Calculated properties

r2SCAN meta-GGA gives Be2HgZnTe2Se2 [#8] a conduction-band effective mass of 0.16 m0.